DFT results

Task: estimate the GAM result for PdCuZn$_{2}$ (space group Fm$\bar{3}$m, #225).
Answer: density of electronic states g(E) within roughly 0.2 eV on either side of the Fermi level 0.321 states/eV per atom, mean Fermi velocity ⟨v$_{F}$⟩ 11.06 10⁵ m/s, Drude ħω_p (rms average over x, y and z) 8.676 eV and bulk resistivity × MFP, directional mean 7.444 10⁻¹⁶ Ω m²